First-principles data

Formula & Symmetry & System & Functional & Electron affinity [eV] \\
\hline
Ba$_{4}$OP$_{2}$ (110) surface & No. 64 & Ba-terminated, with Ba and P beneath, from the bulk band edges & r2SCAN+rVV10 & 1.27 \\